First-principles data

crystal & symmetry & system & theory & remark & work function [eV] \\
\hline
Sn3AsTe2 & C2/m & (001) surface, 19.7 Å film & PBEsol & - & 4.59 \\
(001)-oriented Au$_6$CuIn$_2$ surface & P4$_2$/mnm & 8.0-Å-thick slab & HSE06 & - & 4.43 \\
TaS$_2$ & - & 2D sheet & PBEsol & - & 5.15 \\
(010)-oriented La$_3$In$_2$ surface & Immm & 7.4-Å-thick slab & mBEEF & - & 3.97 \\
(100)-oriented Co$_3$Ga$_2$Ge$_2$ surface & Immm & 5.8-Å-thick slab & PBEsol & - & 4.86 \\
(100)-oriented HfCoSi surface & I4/mmm & 5.5-Å-thick slab & r2SCAN+rVV10 & - & 4.22 \\
(10$\bar{1}$0)-oriented Sr$_2$Ni$_4$GeSi surface & P$\bar{3}$m1 & 10.5-Å-thick slab & HSE06 & - & 3.26 \\
RhCo2Pt & I-4m2 & (100) surface, 7.4 Å film & optB88-vdW & - & 4.93 \\
(10$\bar{1}$0)-oriented HfPtGe surface & P$\bar{6}$2m & 5.8-Å-thick slab & HISS & - & 4.03 \\
Pt2Cu3 & P42/m & (110) surface, 8.2 Å film & HISS & - & 4.76 \\
(100)-oriented Nb$_8$Mn surface & I4/mmm & 19.3-Å-thick slab & PBEsol & - & 3.84 \\
(100)-oriented Sc$_2$MoSi$_2$ surface & P4/mbm & 10.0-Å-thick slab & r2SCAN & - & 3.70 \\
(11$\bar{2}$0)-oriented Y$_2$BiTe surface & R$\bar{3}$m & 10.9-Å-thick slab & r2SCAN & - & 3.17 \\
(11$\bar{2}$0)-oriented CrTi$_2$MoN$_4$ surface & P3m1 & 4.2-Å-thick slab & HSE06 & - & 3.67 \\
(11$\bar{2}$0)-oriented HfPd$_2$P$_2$ surface & P$\bar{3}$m1 & 7.8-Å-thick slab & r2SCAN & - & 4.76 \\
LaSb & - & thin film exposing the (110) face, ~15 Å thick, outermost La replaced by Y & vdW-DF3-opt2 & doubtful & 4.07 \\